Simulation summary

Crystal	Symmetry	Theory	Remark	Highest zone-center phonon [cm-1]
ordered HgS₀.₅Se₀.₅	#156	PET-OMAD-S (machine-learned potential)	without LO-TO splitting	242